First-principles data

With PBE, we obtain for LaAlO3 (I4/mcm) (-1% uniaxial strain along [001]) a strain energy of 0.891 meV/atom and a uniaxial stress (+ tensile, − compressive) of -2.518 GPa.

With PBE, we obtain for MnKP (P4/nmm, no. 129) (remark: not the ground state) a net magnetization of 0.6 μB/atom.